First-principles data

Within RPBE on rescaled r2SCAN geometries, a free-standing 1.31 nm thick (100) film of CoSi (P213) (24 atomic layers, both faces Co/Si-terminated and cut 0.87 Å above the next Co/Si layer) (remark: functionals differ widely on its moments) is found to have a density of states at the Fermi level of 0.527 states/(eV atom).
Within ωB97M-V//ωB97X-D3(BJ), the gas-phase dissociative ionization e⁻ + SnBr → Sn + Br⁺ + 2 e⁻ (remark: not checked against measurements; an atom's spin-orbit lowering may be too small) is found to have a thermochemical threshold energy at 0 K of 15.00 eV.
yttrium-doped tetragonal ZrO2 (space group P42/nmc) with Y on 6.25% of its cation sites and compensating vacancies on 1.56% of its O sites (Zr30Y2O63 SQS supercell, one configuration, matched to the polar phase's (001) plane at -3% biaxial strain, own lowest-energy orientation) was studied in r2SCAN+rVV10 (remark: this method missed its lab check), where its energy relative to the polar Pca21 film equals -35.8 meV per formula unit.
the transition state for gas-phase ligand exchange between Co(CH2CHCH2)(CO)3 and Si2H6 to give CoH(CO)3 and CH2CHCH2SiH2SiH3 (on the S = 0 spin surface) was studied in ωB97X-D3(BJ) (remark: a structure keeps a stray imaginary mode), where its Si-C distance (forming bond) equals 2.09 Å and its Si-C Mayer bond order (forming bond) equals 0.68.
a 3-atom Rh cluster on Cu(100) (unreacted with the surface) was studied in DFT-PBEsol (remark: the same calculation in r2SCAN+rVV10 missed its lab check), where its energy of the heaped or upright form less the flat-lying form equals 1.92 eV.
Within DD-RSH-CAM, the point defect Zr_In in rhombohedral ZnInGaO4 (indium gallium zinc oxide) (R3m) (remark: a further charge may be stable; this method missed its lab check) is found to have a highest stable charge of 1 e and a lowest stable charge of 0.00 e.
the complexation reaction [In(H2O)6]³⁺ + C10H8N2 = [In(C10H8N2)(H2O)4]³⁺ + 2 H2O in water (ligand, in any protonation state: 2,2′-bipyridine) was studied in ωB97M-V/C-PCM//B3LYP-D4 with no outer waters (remark: the same calculation in ωB97M-V/SMD missed its lab check), where its log10 of the binding constant at 25 °C equals 16.1.
Within RPBE//rev-vdW-DF2, the loss of one F atom from adsorbed MoF2 to the Mo(321) surface, leaving MoF* and F* (remark: the top lies below the separated reactants or products) is found to have an activation barrier from the adsorbed reactant of -0.07 eV.
An unsupported nanowire of diameter 0.94 nm with its axis along [110], made of cubic NiAl (nickel monoaluminide) (Pm-3m) (periodic Al12Ni12 cell of 24 atoms, current parallel to the wire, at 300 K) was studied in RPBE on rescaled r2SCAN geometries (remark: not checked against measurements), where its ballistic conductance (Fermi level shifted by -0.2 eV) equals 7.27 G₀, its ballistic conductance (Fermi level shifted by -0.1 eV) equals 7.66 G₀, its ballistic conductance (Fermi level shifted by +0.1 eV) equals 9.90 G₀ and its ballistic conductance (Fermi level shifted by +0.2 eV) equals 8.92 G₀.
Within RPBE, C (Fd-3m) (under a constant hydrostatic pressure of 4 GPa, in tension along [100], other stresses relaxed, stress and strain counted from the hydrostatic state) (remark: past the first instability in r2SCAN) is found to have a true tensile stress (at 32.5% tensile strain) of 200.5 GPa, a true tensile stress (at 35% tensile strain) of 203.5 GPa, a true tensile stress (at 37.5% tensile strain) of 204.5 GPa, a true tensile stress (at 40% tensile strain) of 202.5 GPa and a true tensile stress (at 42.5% tensile strain) of 199.2 GPa.
The reaction MoCp2H2 → MoH(C5H5)2* + H* (MoCp2H2 = bis(cyclopentadienyl)dihydridomolybdenum) at a full inhibitor layer of acetic acid (bound by AcOH → C2H3O2* + ½ H2; 7.4 per nm²), less one molecule per cell, on W(110) (clean surface) (at a gas pressure of 10 Pa, in a 1.48 nm² simulation cell) was studied in transition-state theory on rev-vdW-DF2//r2SCAN+rVV10 (remark: not checked against measurements; from a constrained structure, not a true saddle; its electronic state is in doubt; the final products' energy is unknown; the inhibitors move aside, over an unknown barrier; with estimated vibrations), where its log10 of the net rate per site in s⁻¹, ignoring competing reactions (150 °C) equals -36.6, its log10 of the net rate per site in s⁻¹, ignoring competing reactions (250 °C) equals -29.8 and its log10 of the net rate per site in s⁻¹, ignoring competing reactions (350 °C) equals -25.1.
Within DFT-PBEsol, Mo_3 on clean TaC(100) (most stable cluster geometry obtained, surface reaction not included) (remark: the same calculation in r2SCAN+rVV10 missed its lab check) is found to have a binding energy per atom against isolated adatoms (positive if bound) of 1.38 eV, an energy to detach one atom as an isolated adatom of 1.85 eV, an energy per atom relative to the bulk metal of 1.75 eV and a binding energy per atom against free atoms (positive if bound) of 5.37 eV.